Calculated properties

A sheet of 2H-SnS2 (4 ML) was studied in LDA (VWN), where its hole effective mass mh* harmonically averaged over directions equals 1.834 m_e.